Within r2SCAN meta-GGA, InAl2F9 (P321) is found to have a lattice thermal conductivity in its best direction at 300 K by the Boltzmann equation in r2SCAN of 5.18 W/(m K).
Rb2K3TlCd2Ga2Se8 (P21) (temperature: 300) was studied in r2SCAN meta-GGA, where its lattice thermal conductivity in its best direction at 300 K by the Boltzmann equation in r2SCAN equals 0.37 W/(m K), its mean lattice thermal conductivity with one isotope of each element at 300 K by the Boltzmann equation in r2SCAN equals 0.27 W/(m K), its share of the heat-carrying phonons' scattering that is by four-phonon collisions at 300 K by the Boltzmann equation in r2SCAN equals 19.5 %, its free path beyond which half of the heat is carried at 300 K by the Boltzmann equation in r2SCAN equals 7.5 nm, its lattice thermal conductivity along a at 300 K by the Boltzmann equation in r2SCAN equals 0.22 W/(m K) and its lattice thermal conductivity along b at 300 K by the Boltzmann equation in r2SCAN equals 0.37 W/(m K).